First-principles data

Compound; Symmetry; System; Functional; Remark; Result
Ir2Ni; -; (001) film, about 12 Å thick ({110} on the underlying cubic axes); HSE06; -; average DOS within approximately ±0.2 eV of the Fermi level 0.777 states/eV per atom
Au8Al; C2/m; -; PBEsol; -; average DOS within approximately ±0.2 eV of the Fermi level 0.299 states/eV per atom
Zr2TaSnSe8; Pm; sheet, 1 layer; HSE06+D3(BJ); -; average DOS within approximately ±0.2 eV of the Fermi level 0.217 states/eV per atom
(311)-oriented cubic Cr-Rh compound CrRh3 surface; Pm-3m; 6.8 Å slab; SCAN+rVV10; -; "average DOS within approximately ±0.2 eV of the Fermi level 1.167 states/eV per atom; DOS spin polarization near EF 27.07 %; maximum site-projected spin moment 3.351 μ_B"
(100)-oriented monoclinic Nb-Mo-Al compound NbMo2Al8 surface; C2/m; 13.6 Å slab; r2SCAN; -; average DOS within approximately ±0.2 eV of the Fermi level 0.347 states/eV per atom
orthorhombic Ti-Co-Al compound TiCo2Al; Imm2; -; HISS; -; "average DOS within approximately ±0.2 eV of the Fermi level 0.390 states/eV per atom; mean Fermi speed 4.191 10⁵ m/s"
MgZrZn2; -; (110) film, about 12 Å thick; HSE06; -; average DOS within approximately ±0.2 eV of the Fermi level 0.392 states/eV per atom
(100)-oriented tetragonal Sr-Pd-Ag compound Sr2Pd2Ag surface; P4/mbm; 18.5 Å slab; LDA; -; average DOS within approximately ±0.2 eV of the Fermi level 0.457 states/eV per atom
EuHgPb; P63mc; -; r2SCAN; doubtful: the average over energy may be far from the value at the Fermi level itself, and can even change the other way; "average DOS within approximately ±0.2 eV of the Fermi level 0.415 states/eV per atom; DOS spin polarization near EF 80.01 %"
(0001)-oriented trigonal Fe-Ni compound Fe2Ni7 surface; P-31m; 6.0 Å slab; r2SCAN+rVV10; -; "average DOS within approximately ±0.2 eV of the Fermi level 0.922 states/eV per atom; DOS spin polarization near EF -70.36 %; maximum site-projected spin moment 3.039 μ_B"
TiNiAl2; -; (001) film, about 12 Å thick (on the ordered crystal's own axes); optB86b-vdW; -; average DOS within approximately ±0.2 eV of the Fermi level 0.792 states/eV per atom
monoclinic niobium vanadium selenide (Nb2VSe4); C2/m; (010) surface, 3.4 Å slab; r2SCAN; not the ground state; "average DOS within approximately ±0.2 eV of the Fermi level 0.270 states/eV per atom; DOS spin polarization near EF 96.21 %; maximum site-projected spin moment 2.565 μ_B"
tetragonal strontium platinum germanide (SrPtGe3); I4mm; (100) surface, 9.0 Å slab; r2SCAN+rVV10; doubtful; average DOS within approximately ±0.2 eV of the Fermi level 0.350 states/eV per atom
(010)-oriented orthorhombic Ba-Cu-Al compound BaCu2Al surface; Pmmn; 3.5 Å slab; TM; doubtful; average DOS within approximately ±0.2 eV of the Fermi level 0.753 states/eV per atom
ZrNb2N; P4/nmm; (101) surface, 9.4 Å film; PBEsol; -; average DOS within approximately ±0.2 eV of the Fermi level 0.844 states/eV per atom
(101)-oriented tetragonal Pd-Au-Al compound PdAuAl4 surface; P4/mmm; 13.7 Å slab; TM; -; average DOS within approximately ±0.2 eV of the Fermi level 0.437 states/eV per atom